DFT results

Crystal & System & Method & Remark & Result \\
\hline
unsupported 6-cation-layer Hf0.5Zr0.5O2 (110) slab cleaved from the tetragonal P42/nmc phase & indexed on a 3.6 × 3.6 × 5.2 Å cell, Hf and Zr in alternate planes, with 1 × (O replaced by 2 F) on each face per 26 Å² cell & HSE06 on r2SCAN+rVV10 geometries & not checked against measurements; the bare film is only metastable; it may have no barrier to the lower form; only metastable & reaction energy relative to the bare film per O replaced by 2 F, consuming HF and releasing H2O (negative if favorable) -2.540 eV; change in ionization potential relative to the bare film (from the bulk VBM, averaged over both surfaces) 0.47 eV \\
substrate-free HfO2 film with a thickness of 8 cation layers, cut parallel to the (101) plane of the polar Pca21 crystal & polar axis c, with 2 × (O replaced by 2 F) on each face per 36 Å² cell & one-shot HSE06 on r2SCAN+rVV10 orbitals and geometries & not checked against measurements; includes the effect of the field from its faces' net charge; the bare film is only metastable; it may have no barrier to the lower form; only metastable & reaction energy relative to the bare film per O replaced by 2 F, consuming HF and releasing H2O (negative if favorable) -2.525 eV \\
free-standing ZrO2 slab (parent phase: monoclinic P21/c, orientation: (001), cation layers: 2) & with 2 × (O replaced by 2 F) on each face per 27 Å² cell & PBEsol on r2SCAN+rVV10 geometries & not checked against measurements; the bare film is only metastable & reaction energy relative to the bare film per O replaced by 2 F, consuming HF and releasing H2O (negative if favorable) -2.227 eV \\